DFT results

1. C15 NdPt$_2$(110) on top of cubic CdSe(110): r²SCAN+rVV10 with HSE06 band edges (remark: this method failed a lab check: a barrier's change between two metals on one substrate; 4f levels left out) Φ$_{Bn}$ -0.293 eV, Φ$_{Bp}$ 1.68 eV
2. Pnma LaYO3(100) on F-43m InP(110): r²SCAN+rVV10 with HSE06 band edges VBO (LaYO$_3$ relative to InP) -1.83 eV, CBO (LaYO$_3$ relative to InP) 3.15 eV
3. monoclinic As$_2$S$_3$(010)/rhombohedral GeSb$_2$Te$_4$(0001): r²SCAN+rVV10 ideal work of separation 0.277 J/m2, shortest interatomic distance across the interface 3.40 Å, interface dipole (ID) 0.129 eV
4. CaPtGa (P2$_1$3): r2SCAN meta-GGA rigidity modulus 10 GPa, tensile modulus 28 GPa
5. Cmcm SrSn(001) on P63/mmc MoS2(0001), fit 2: r²SCAN+rVV10 with HSE06 band edges (remark: this method failed a lab check: a barrier's change between two metals on one substrate) Φ$_{Bn}$ 0.369 eV, Φ$_{Bp}$ 1.08 eV
6. F-43m ZnSe(100) on Fm-3m LiH(100): r²SCAN+rVV10 with HSE06 band edges VBO (ZnSe relative to LiH) 0.767 eV, CBO (ZnSe relative to LiH) -0.854 eV
7. monolayer HfSSe stacked on monolayer MoS$_2$: HSE06 with r²SCAN's spin-orbit shift computed E$_g$(MoS$_2$) 2.07 eV, computed E$_g$(HfSSe) 1.41 eV
8. trigonal Ti$_3$O(0001)/fcc Cu(111), coincidence cell 2: r²SCAN+rVV10 ideal work of separation 4.04 J/m2, shortest interatomic distance across the interface 2.42 Å, contact potential V$_c$ -0.403 eV
9. fcc Cu(100) on top of tetragonal Ca$_4$As$_2$O(101), coincidence cell 3: r²SCAN+rVV10 with HSE06 band edges (remark: this method failed a lab check: a barrier's change between two metals on one substrate) Φ$_{Bn}$ 0.624 eV, Φ$_{Bp}$ 1.24 eV
10. cubic ScAl$_3$(100) on top of cubic GaSb(100): r²SCAN+rVV10 with HSE06 band edges (remark: this method failed a lab check: a barrier's change between two metals on one substrate) Φ$_{Bn}$ 0.473 eV, Φ$_{Bp}$ 0.141 eV
11. P-3m1 PdTe2(0001) on P-3m1 CaMg2N2(0001): r²SCAN+rVV10 with HSE06 band edges (remark: this method failed a lab check: a barrier's change between two metals on one substrate) Φ$_{Bn}$ 2.80 eV, Φ$_{Bp}$ 0.507 eV
12. orthorhombic MoO$_3$(100)/hexagonal MoTe$_2$(0001): r²SCAN+rVV10 ideal work of separation 0.215 J/m2, shortest interatomic distance across the interface 3.25 Å, interface dipole (ID) 1.23 eV
13. fcc Al(111) on top of trigonal Se(10$\bar{1}$0): r²SCAN+rVV10 with HSE06 band edges (remark: this method failed a lab check: a barrier's change between two metals on one substrate) Φ$_{Bn}$ 1.01 eV, Φ$_{Bp}$ 0.568 eV; vs experimental value: Al on Se (amorphous): Schottky barrier for electrons = 0.95 eV (internal photoemission), Schottky barrier for holes = 1.4 eV (internal photoemission)
14. fcc Au(100)/rock-salt CdO(100): r²SCAN+rVV10 shortest interatomic distance across the interface 2.42 Å, interface dipole (ID) 0.823 eV
15. rhombohedral CaCN$_2$(11$\bar{2}$0)/hexagonal CdS(11$\bar{2}$0): r²SCAN+rVV10 ideal work of separation 0.606 J/m2, shortest interatomic distance across the interface 2.24 Å, interface dipole (ID) -1.64 eV
16. cubic LuRh$_2$(111)/X$_1$-La$_2$SiO$_5$(010): r²SCAN+rVV10 shortest interatomic distance across the interface 2.11 Å, interface dipole (ID) 0.253 eV